DFT results

Crystal & Case & Method & Remark & Result \\
\hline
solid Rh(C5Me5)(cod) & molecular crystal, sp. gr. P21/c, Z(primitive) = 4, assumed isotypic with the Co analogue & r²SCAN-D4//rev-vdW-DF2 & the same calculation in rev-vdW-DF2 missed its lab check on differences between like compounds; melting and decomposition are ignored; this method overstates metal-organics' vapor pressures, on average over tenfold & log10 of the vapor pressure in Pa (25 °C) -0.6 \\
solid Cd2(C12H28NP2Se2)2(Me)2 (C12H28NP2Se2 has SMILES CC(C)P(=[Se])(N=P([Se-])(C(C)C)C(C)C)C(C)C) & molecular crystal, SG P$\bar{1}$, 1 f.u./primitive cell & rev-vdW-DF2 & this method missed its lab check on differences between like compounds; melting and decomposition are ignored; this method overstates metal-organics' vapor pressures, on average over tenfold; this functional's sublimation energies depend on the pseudopotentials & log10 of the vapor pressure in Pa (25 °C) -7.5; log10 of the vapor pressure in Pa (150 °C) 0.0; log10 of the vapor pressure in Pa (200 °C) 1.9; log10 of the vapor pressure in Pa (250 °C) 3.4; sublimation temperature at a vapor pressure of 1 Torr 480 K \\
solid CB4F6O (SMILES [O+]#C[B-](B(F)F)(B(F)F)B(F)F) & molecular crystal, space group P21/c, 8 formula units per primitive cell & r²SCAN+rVV10//rev-vdW-DF2 & the same calculation in rev-vdW-DF2 missed its lab check on differences between like compounds; melting and decomposition are ignored & log10 of the vapor pressure in Pa (-75 °C) -6.1; log10 of the vapor pressure in Pa (-25 °C) -1.6; log10 of the vapor pressure in Pa (25 °C) 1.4; sublimation temperature at a vapor pressure of 1 Torr 315 K \\
solid Pb(C14H23)2 (C14H23 has SMILES CC(C)c1cc(C(C)C)c(C(C)C)[cH-]1) & molecular crystal, space group P-1, 1 formula unit per primitive cell & PBE0-D4//rev-vdW-DF2 & the same calculation in rev-vdW-DF2 missed its lab check on differences between like compounds; melting and decomposition are ignored; this method overstates metal-organics' vapor pressures, on average over tenfold; a very soft mode may overstate the entropy and pressure & log10 of the vapor pressure in Pa (25 °C) -1.3; log10 of the vapor pressure in Pa (125 °C) 4.2; log10 of the vapor pressure in Pa (175 °C) 6.0; log10 of the vapor pressure in Pa (225 °C) 7.4; sublimation temperature at a vapor pressure of 1 Torr 353 K \\
solid Os(C7H10)(C6H6) (C7H10 has SMILES CC1=CCCC=C1) & molecular crystal, space group P212121, Z = 4 per primitive cell, hypothetical packing taken from the Ru analogue & r²SCAN+rVV10//rev-vdW-DF2 & the same calculation in rev-vdW-DF2 missed its lab check on differences between like compounds; melting and decomposition are ignored & log10 of the vapor pressure in Pa (25 °C) -1.9; log10 of the vapor pressure in Pa (50 °C) -0.6; log10 of the vapor pressure in Pa (100 °C) 1.6; log10 of the vapor pressure in Pa (150 °C) 3.3; sublimation temperature at a vapor pressure of 1 Torr 386 K \\
solid Os(C5H4Br)(C5H5) (C5H4Br has SMILES Brc1ccc[cH-]1) & molecular crystal, sp. gr. P21/m, Z(primitive) = 2, assumed isotypic with the Ru analogue & r²SCAN-D4//rev-vdW-DF2 & the same calculation in rev-vdW-DF2 missed its lab check on differences between like compounds; melting and decomposition are ignored; this method overstates metal-organics' vapor pressures, on average over tenfold & log10 of the vapor pressure in Pa (25 °C) 0.7; log10 of the vapor pressure in Pa (50 °C) 1.9; log10 of the vapor pressure in Pa (100 °C) 3.7; log10 of the vapor pressure in Pa (150 °C) 5.1; sublimation temperature at a vapor pressure of 1 Torr 329 K \\